Relaxed structures from a DFT study of C on Sb's site at the Sb core of the 90° Shockley partial in GaSb (F-43m)

They can include metastable forms and reference structures, such as a clean host or a free molecule. Learned potentials proposed many of the starting structures, and made any amorphous part.

The defect in the dipole's cell (CGa288Sb287, charge -1), relaxed in r2SCAN:
576
Lattice="21.2393 -21.3152 0.0118 23.7565 21.3152 -0.032 0 0 17.3492" pbc="T T T"
Sb 22.119 -18.207 0.011
Ga 24.595 -17.306 0.01
Sb 16.974 -14.639 0.008
Sb 24.491 -14.649 0.007
Ga 19.485 -13.748 0.011
Ga 26.958 -13.711 0.002
Sb 11.881 -11.102 0.019
Sb 19.45 -11.085 0.008
Sb 26.926 -11.071 -0.001
Ga 21.962 -10.203 0.004
Sb 21.997 -7.542 0.007
Ga 24.51 -6.654 -0.002
Ga 31.938 -6.673 -0.001
Ga 9.303 -6.619 0.017
Ga 16.987 -6.641 0.002
Sb 9.211 -3.953 0.019
Sb 17.114 -3.978 -0.002
Ga 4.137 -3.103 0.016
Ga 19.67 -3.107 0.005
Sb 20.018 -0.459 0.004
Ga 1.221 0.448 0.033
Sb 22.858 3.101 -0.001
Sb 38.345 3.056 -0.001
Sb 15.515 3.248 -0.001
Ga 25.385 4.001 -0.004
Ga 40.84 4.014 -0.014
Ga 17.997 4.059 0.002
Sb 33.099 6.582 0.017
Sb 18.063 6.692 0.004
Sb 25.502 6.66 -0.001
Ga 28.027 7.534 0.003
Ga 35.625 7.514 -0.008
Ga 20.549 7.564 -0.002
Sb 20.57 10.211 0.001
Sb 28.064 10.201 0
Ga 15.596 11.056 0.02
Ga 23.057 11.106 -0.008
Ga 30.58 11.093 0.012
Sb 23.016 13.762 -0.013
Sb 30.554 13.764 -0.005
Ga 18.035 14.579 -0.023
Ga 25.509 14.651 -0.013
Sb 25.396 17.31 -0.022
Sb 3.766 -0.446 0.097
Ga 8.6 0.436 0.077
Ga 33.076 3.88 0.052
Sb 15.569 13.687 0.06
Ga 34.435 -3.307 0.165
Ga 14.952 0.686 0.343
Sb 34.971 -0.721 0.681
Ga 12.661 0.673 1.339
Sb 37.607 -0.664 1.912
Sb 13.236 -3.855 2.005
Sb 11.878 3.166 2.02
Sb 30.624 -11.09 2.143
Ga 13.176 -6.546 2.096
Ga 30.816 -3.18 2.125
Ga 23.447 -3.103 2.147
Ga 15.871 -3.036 2.149
Sb 31.111 -0.52 2.11
Sb 23.746 -0.45 2.148
Ga 26.297 0.444 2.088
Ga 42.498 0.465 2.134
Sb 26.647 3.092 2.15
Ga 29.225 3.929 2.148
Ga 7.03 4.059 2.12
Ga 14.282 4.176 2.125
Ga 9.415 7.6 2.095
Sb 21.614 17.287 2.131
Ga 24.09 18.189 2.137
Sb 18.383 -18.196 2.175
Ga 20.874 -17.295 2.18
Sb 20.752 -14.642 2.176
Sb 28.19 -14.618 2.152
Ga 15.658 -13.796 2.178
Ga 23.246 -13.755 2.173
Sb 15.655 -11.105 2.171
Sb 23.205 -11.1 2.171
Ga 33.121 -10.267 2.156
Ga 10.623 -10.166 2.192
Ga 18.181 -10.204 2.18
Ga 25.694 -10.202 2.171
Sb 25.725 -7.552 2.169
Sb 33.103 -7.646 2.159
Sb 10.636 -7.466 2.18
Sb 18.221 -7.53 2.187
Ga 20.754 -6.656 2.177
Ga 28.223 -6.681 2.152
Sb 5.446 -3.969 2.195
Sb 20.904 -3.994 2.177
Sb 28.32 -4.026 2.158
Ga 37.98 -3.28 2.158
Ga 7.956 -3.019 2.231
Sb 16.416 -0.417 2.248
Ga 18.913 0.448 2.206
Ga 5.078 0.458 2.249
Sb 4.595 3.102 2.168
Sb 19.15 3.104 2.175
Ga 36.931 3.852 2.163
Ga 21.649 3.998 2.172
Sb 29.304 6.613 2.157
Sb 36.886 6.564 2.154
Sb 21.762 6.654 2.169
Sb 14.337 6.79 2.154
Ga 31.845 7.489 2.2
Ga 16.84 7.568 2.172
Ga 24.263 7.555 2.168
Sb 16.844 10.198 2.183
Sb 24.301 10.216 2.166
Sb 31.87 10.189 2.176
Ga 19.319 11.092 2.166
Ga 26.809 11.104 2.168
Sb 19.277 13.738 2.161
Sb 26.783 13.771 2.161
Ga 21.751 14.635 2.156
Ga 29.291 14.68 2.166
Sb 23.762 20.85 2.155
Ga 35.582 -6.821 2.276
Sb 34.289 2.993 2.283
Sb 35.54 -4.194 2.364
Sb 7.672 -0.354 2.414
Ga 33.555 0.423 2.6
Sb 12.67 -0.371 3.872
Ga 12.082 -2.968 4.226
Sb 41.216 -0.468 4.243
Ga 29.889 0.419 4.243
Ga 38.639 0.443 4.196
Ga 10.672 4.117 4.221
Sb 10.653 6.744 4.25
Sb 22.125 -18.205 4.348
Sb 16.97 -14.653 4.342
Sb 24.482 -14.655 4.343
Ga 19.482 -13.761 4.343
Ga 26.96 -13.763 4.336
Sb 19.45 -11.099 4.342
Sb 26.909 -11.119 4.336
Ga 14.397 -10.157 4.329
Ga 21.96 -10.214 4.34
Ga 29.391 -10.247 4.321
Sb 22 -7.555 4.34
Sb 29.384 -7.618 4.331
Sb 14.418 -7.461 4.303
Ga 31.883 -6.839 4.334
Ga 24.506 -6.66 4.337
Sb 31.868 -4.227 4.338
Sb 24.633 -4.004 4.335
Ga 4.094 -3.12 4.349
Ga 27.139 -3.114 4.331
Sb 27.397 -0.462 4.305
Ga 1.239 0.455 4.326
Sb 15.427 3.128 4.277
Sb 22.878 3.097 4.335
Sb 38.315 3.09 4.317
Sb 8.206 3.232 4.323
Ga 17.921 3.99 4.334
Ga 25.409 3.992 4.326
Ga 40.838 4 4.305
Sb 18.028 6.643 4.341
Sb 25.52 6.658 4.328
Ga 20.518 7.535 4.333
Ga 28.051 7.529 4.33
Ga 35.631 7.503 4.334
Ga 13.123 7.616 4.335
Sb 13.11 10.236 4.34
Sb 20.549 10.188 4.332
Sb 28.092 10.212 4.328
Ga 23.037 11.091 4.333
Ga 30.611 11.134 4.335
Sb 23 13.749 4.327
Sb 30.618 13.827 4.326
Ga 18.045 14.595 4.345
Ga 25.492 14.638 4.324
Sb 25.359 17.295 4.315
Ga 20.389 18.194 4.31
Ga 24.602 -17.304 4.35
Sb 11.885 -11.109 4.353
Ga 16.967 -6.602 4.354
Ga 9.386 -6.5 4.357
Sb 39.196 -4.074 4.358
Sb 17.075 -3.929 4.364
Sb 9.411 -3.787 4.359
Ga 19.665 -3.087 4.352
Sb 3.749 -0.458 4.35
Sb 20.006 -0.438 4.426
Ga 22.56 0.444 4.361
Ga 15.152 0.451 4.393
Sb 30.446 3.039 4.359
Sb 33.095 6.581 4.404
Ga 15.614 11.033 4.366
Sb 15.598 13.657 4.407
Ga 34.281 -3.302 4.534
Ga 33.064 3.882 4.463
Ga 8.788 0.665 4.69
Sb 33.804 -0.707 5.062
Ga 11.071 0.658 5.695
Sb 31.164 -0.69 6.277
Sb 37.657 -0.51 6.432
Ga 42.482 0.451 6.418
Sb 11.817 3.15 6.371
Ga 9.427 7.585 6.441
Sb 18.357 -18.207 6.512
Ga 20.855 -17.309 6.516
Sb 20.74 -14.652 6.517
Sb 28.188 -14.609 6.521
Ga 23.237 -13.767 6.515
Ga 15.705 -13.744 6.51
Sb 15.679 -11.071 6.495
Sb 23.194 -11.111 6.513
Sb 30.629 -11.096 6.49
Ga 10.623 -10.171 6.522
Ga 18.202 -10.193 6.51
Ga 25.684 -10.218 6.505
Ga 33.113 -10.236 6.525
Sb 25.707 -7.57 6.51
Sb 33.101 -7.615 6.533
Sb 10.635 -7.472 6.521
Sb 18.24 -7.529 6.505
Ga 20.769 -6.656 6.51
Ga 28.205 -6.717 6.513
Ga 13.171 -6.55 6.492
Sb 28.27 -4.075 6.516
Sb 5.419 -4.004 6.506
Sb 20.92 -4 6.515
Sb 13.224 -3.857 6.48
Ga 37.94 -3.177 6.513
Ga 23.462 -3.108 6.529
Ga 7.916 -3.048 6.505
Sb 23.774 -0.457 6.523
Ga 26.287 0.46 6.508
Sb 4.595 3.115 6.509
Sb 19.126 3.094 6.506
Sb 26.629 3.105 6.511
Ga 14.297 4.034 6.469
Ga 21.64 3.985 6.496
Ga 29.192 3.955 6.521
Ga 37.037 3.982 6.526
Ga 7.042 4.071 6.52
Sb 21.755 6.647 6.499
Sb 29.292 6.631 6.515
Sb 14.314 6.688 6.499
Sb 36.952 6.652 6.502
Ga 16.81 7.53 6.512
Ga 24.261 7.54 6.495
Ga 31.822 7.53 6.542
Sb 16.832 10.169 6.536
Sb 24.297 10.202 6.496
Sb 31.861 10.215 6.514
Ga 19.314 11.062 6.505
Ga 26.805 11.086 6.493
Sb 19.286 13.708 6.503
Sb 26.771 13.751 6.489
Ga 21.75 14.64 6.496
Ga 29.276 14.65 6.489
Sb 21.621 17.298 6.496
Ga 24.099 18.2 6.491
Sb 23.791 20.866 6.463
Ga 35.59 -6.806 6.579
Sb 35.546 -4.178 6.648
Ga 30.761 -3.288 6.553
Ga 15.823 -2.997 6.551
Sb 7.333 -0.43 6.613
Ga 4.851 0.452 6.556
Ga 18.683 0.452 6.582
Sb 34.52 3.049 6.637
Sb 16.076 -0.335 6.736
Ga 35.229 0.473 6.954
Sb 11.071 -0.406 8.203
Sb 14.447 -7.514 8.639
Ga 11.713 -3 8.55
Sb 27.582 -0.47 8.614
Sb 41.375 -0.471 8.626
Ga 30.191 0.352 8.618
Ga 38.893 0.428 8.553
Ga 10.688 4.102 8.559
Sb 10.646 6.731 8.611
Sb 22.119 -18.206 8.686
Ga 24.595 -17.306 8.685
Sb 16.975 -14.638 8.685
Sb 24.491 -14.649 8.683
Ga 19.486 -13.747 8.689
Ga 26.958 -13.71 8.677
Sb 11.882 -11.1 8.694
Sb 19.451 -11.083 8.686
Sb 26.926 -11.07 8.677
Ga 14.406 -10.193 8.667
Ga 21.964 -10.202 8.685
Ga 29.415 -10.187 8.657
Sb 22 -7.541 8.686
Sb 29.441 -7.548 8.687
Ga 24.512 -6.652 8.686
Ga 31.942 -6.682 8.706
Ga 9.302 -6.62 8.69
Ga 16.987 -6.641 8.674
Sb 39.144 -4.098 8.688
Sb 9.211 -3.954 8.691
Sb 17.114 -3.979 8.668
Sb 24.689 -3.995 8.71
Ga 4.137 -3.103 8.691
Ga 19.67 -3.107 8.675
Ga 27.232 -3.114 8.733
Sb 20.018 -0.459 8.676
Ga 1.222 0.449 8.708
Ga 22.533 0.453 8.66
Sb 30.493 3.021 8.67
Sb 8.271 3.117 8.659
Sb 22.858 3.101 8.672
Sb 38.348 3.058 8.681
Sb 15.515 3.247 8.674
Ga 25.385 4.001 8.674
Ga 40.843 4.016 8.664
Ga 17.996 4.059 8.676
Sb 33.099 6.587 8.699
Sb 18.063 6.691 8.681
Sb 25.501 6.66 8.672
Ga 28.026 7.535 8.675
Ga 35.626 7.517 8.669
Ga 13.116 7.614 8.667
Ga 20.549 7.564 8.671
Sb 20.57 10.211 8.675
Sb 28.063 10.201 8.67
Sb 13.094 10.251 8.698
Ga 15.597 11.055 8.703
Ga 23.057 11.106 8.665
Ga 30.58 11.093 8.685
Sb 15.57 13.685 8.745
Sb 23.016 13.762 8.664
Sb 30.554 13.764 8.668
Ga 18.036 14.579 8.663
Ga 25.509 14.652 8.661
Sb 25.397 17.311 8.654
Ga 20.352 18.175 8.671
Sb 31.937 -4.045 8.843
Sb 3.766 -0.446 8.774
Ga 8.599 0.436 8.753
Ga 33.078 3.888 8.754
Ga 34.445 -3.292 8.871
Ga 14.95 0.685 9.015
Sb 34.965 -0.701 9.373
Ga 12.661 0.67 10.013
Sb 37.603 -0.659 10.589
Sb 13.232 -3.856 10.677
Sb 11.879 3.163 10.697
Sb 28.195 -14.607 10.829
Ga 23.25 -13.752 10.85
Sb 15.652 -11.106 10.846
Sb 23.21 -11.098 10.849
Sb 30.628 -11.073 10.824
Ga 13.175 -6.546 10.769
Ga 23.412 -3.099 10.843
Ga 15.865 -3.039 10.817
Sb 23.737 -0.448 10.826
Ga 26.292 0.446 10.778
Ga 42.503 0.469 10.814
Sb 4.598 3.108 10.843
Sb 19.149 3.103 10.847
Sb 26.641 3.095 10.83
Ga 29.215 3.949 10.839
Ga 36.928 3.852 10.844
Ga 21.647 3.999 10.844
Ga 7.033 4.067 10.796
Ga 14.285 4.165 10.807
Sb 29.299 6.627 10.836
Sb 36.884 6.564 10.83
Sb 21.762 6.655 10.841
Sb 14.345 6.777 10.845
Ga 9.419 7.614 10.774
Ga 24.262 7.557 10.84
Sb 24.302 10.217 10.839
Ga 19.324 11.089 10.843
Ga 26.809 11.108 10.838
Sb 19.279 13.734 10.843
Sb 26.785 13.773 10.834
Ga 21.752 14.633 10.835
Ga 29.292 14.681 10.84
Sb 21.634 17.287 10.824
Ga 24.105 18.193 10.821
Sb 23.768 20.854 10.835
Sb 18.388 -18.193 10.853
Ga 20.878 -17.292 10.857
Sb 20.756 -14.639 10.853
Ga 15.656 -13.796 10.854
Ga 10.623 -10.165 10.867
Ga 18.178 -10.205 10.855
Ga 25.7 -10.197 10.852
Ga 33.093 -10.169 10.884
Sb 25.727 -7.552 10.851
Sb 10.635 -7.465 10.854
Sb 18.215 -7.531 10.861
Sb 33.046 -7.523 10.943
Ga 35.556 -6.801 10.937
Ga 20.746 -6.657 10.853
Ga 28.217 -6.671 10.867
Sb 5.45 -3.968 10.868
Sb 20.879 -3.994 10.858
Sb 28.441 -4.034 10.915
Ga 37.903 -3.278 10.887
Ga 7.96 -3.019 10.904
Sb 31.151 -0.675 10.866
Sb 16.415 -0.422 10.918
Ga 18.91 0.447 10.878
Ga 5.081 0.462 10.924
Ga 31.842 7.497 10.878
Ga 16.843 7.569 10.85
Sb 16.847 10.2 10.865
Sb 31.868 10.194 10.851
Sb 34.292 2.981 10.971
Sb 35.436 -4.184 11.115
Sb 7.673 -0.354 11.089
Ga 31.043 -3.425 11.346
Ga 33.537 0.412 11.313
Sb 12.67 -0.373 12.546
Ga 12.082 -2.97 12.901
Sb 41.212 -0.464 12.918
Ga 29.896 0.417 12.898
Ga 38.634 0.447 12.867
Ga 10.674 4.118 12.895
Sb 10.655 6.747 12.924
Sb 22.138 -18.192 13.024
Ga 24.616 -17.284 13.025
Sb 16.97 -14.653 13.016
Sb 24.504 -14.63 13.018
Ga 19.482 -13.76 13.018
Ga 26.984 -13.717 13.011
Sb 11.882 -11.11 13.028
Sb 19.448 -11.099 13.017
Sb 26.959 -11.061 13.012
Ga 14.394 -10.159 13.004
Ga 21.958 -10.215 13.015
Ga 29.45 -10.147 12.997
Sb 21.991 -7.557 13.015
Sb 14.413 -7.463 12.978
Sb 29.504 -7.496 13.009
Ga 24.495 -6.66 13.011
Ga 16.961 -6.604 13.028
Ga 9.387 -6.498 13.032
Ga 31.883 -6.225 13.019
C 31.904 -4.189 13.039
Sb 39.19 -4.079 13.034
Sb 24.619 -4.006 13.008
Sb 17.056 -3.931 13.039
Sb 9.412 -3.787 13.033
Ga 4.106 -3.117 13.025
Ga 19.636 -3.085 13.026
Ga 27.129 -3.141 13.005
Sb 3.754 -0.455 13.026
Sb 27.401 -0.478 12.976
Ga 22.548 0.45 13.034
Ga 1.246 0.465 13.002
Sb 30.439 3.038 13.03
Sb 15.433 3.113 12.952
Sb 22.872 3.102 13.009
Sb 38.319 3.092 12.993
Sb 8.207 3.235 12.998
Ga 17.923 3.988 13.009
Ga 25.4 4 12.999
Ga 40.841 4.002 12.981
Sb 18.033 6.641 13.016
Sb 25.517 6.665 13.002
Ga 20.523 7.532 13.008
Ga 28.043 7.549 13.001
Ga 35.627 7.502 13.009
Ga 13.121 7.628 13.01
Sb 20.555 10.184 13.007
Sb 28.089 10.225 13.002
Sb 13.109 10.253 13.015
Ga 15.613 11.054 13.039
Ga 23.042 11.089 13.008
Ga 30.611 11.139 13.011
Sb 23.005 13.746 13.003
Sb 30.619 13.83 13.002
Ga 18.03 14.589 13.019
Ga 25.496 14.638 12.999
Sb 25.375 17.295 12.992
Ga 20.383 18.199 12.984
Sb 19.997 -0.438 13.099
Ga 15.155 0.439 13.067
Ga 33.054 3.883 13.134
Sb 33.092 6.582 13.078
Sb 15.575 13.675 13.078
Ga 33.798 -3.512 13.19
Ga 8.789 0.666 13.365
Sb 33.758 -0.811 13.725
Ga 11.073 0.658 14.368
Ga 30.948 -3.485 14.695
Sb 31.132 -0.796 14.881
Sb 11.819 3.149 15.044
Sb 33.053 -7.498 15.113
Sb 28.382 -4.089 15.114
Ga 37.852 -3.179 15.129
Sb 37.643 -0.51 15.098
Ga 42.481 0.452 15.091
Ga 14.301 4.023 15.137
Ga 9.431 7.597 15.111
Sb 23.792 20.87 15.135
Sb 18.36 -18.206 15.186
Ga 20.858 -17.307 15.19
Sb 20.743 -14.65 15.19
Sb 28.193 -14.598 15.193
Ga 15.698 -13.751 15.184
Ga 23.24 -13.764 15.188
Sb 15.673 -11.077 15.169
Sb 23.198 -11.11 15.185
Sb 30.635 -11.08 15.158
Ga 10.623 -10.17 15.197
Ga 18.196 -10.197 15.183
Ga 25.688 -10.215 15.174
Ga 33.088 -10.143 15.151
Sb 25.704 -7.573 15.178
Sb 10.634 -7.472 15.197
Sb 18.232 -7.533 15.179
Ga 20.759 -6.658 15.183
Ga 28.194 -6.715 15.15
Ga 13.171 -6.551 15.168
Sb 35.431 -4.167 15.23
Sb 5.423 -4.003 15.184
Sb 20.893 -4.001 15.181
Sb 13.221 -3.858 15.158
Ga 23.425 -3.106 15.18
Ga 7.92 -3.047 15.181
Ga 15.818 -2.999 15.232
Sb 23.763 -0.456 15.19
Ga 4.854 0.456 15.231
Ga 26.275 0.464 15.158
Sb 4.599 3.121 15.184
Sb 19.126 3.093 15.182
Sb 26.623 3.11 15.177
Ga 21.639 3.985 15.174
Ga 29.177 3.983 15.168
Ga 37.023 3.966 15.195
Ga 7.045 4.08 15.193
Sb 21.756 6.647 15.177
Sb 36.944 6.641 15.175
Sb 14.322 6.675 15.156
Sb 29.285 6.651 15.18
Ga 16.813 7.534 15.183
Ga 24.261 7.541 15.172
Ga 31.82 7.535 15.214
Sb 16.835 10.174 15.203
Sb 24.299 10.202 15.173
Sb 31.86 10.219 15.189
Ga 19.319 11.059 15.177
Ga 26.806 11.089 15.172
Sb 19.286 13.704 15.17
Sb 26.773 13.753 15.166
Ga 21.75 14.64 15.167
Ga 29.278 14.651 15.165
Sb 21.634 17.299 15.157
Ga 24.109 18.204 15.159
Ga 35.566 -6.788 15.263
Sb 7.335 -0.43 15.287
Ga 18.682 0.452 15.258
Sb 34.511 3.013 15.29
Sb 16.076 -0.338 15.414
Ga 35.193 0.419 15.589
Sb 11.073 -0.405 16.878
Sb 31.93 -4.033 17.22
Ga 11.713 -2.999 17.229
Ga 30.159 0.374 17.173
Ga 38.883 0.426 17.22
Ga 10.688 4.102 17.23
Ga 14.405 -10.194 17.342
Ga 29.415 -10.189 17.328
Sb 14.447 -7.514 17.315
Sb 29.441 -7.55 17.33
Sb 39.132 -4.099 17.286
Sb 24.685 -3.997 17.325
Ga 27.226 -3.117 17.29
Sb 27.565 -0.469 17.262
Sb 41.367 -0.471 17.294
Ga 22.535 0.453 17.333
Sb 30.485 3.035 17.291
Sb 8.271 3.117 17.331
Sb 10.646 6.73 17.278
Ga 13.117 7.611 17.305
Sb 13.096 10.247 17.297
Ga 20.342 18.175 17.309
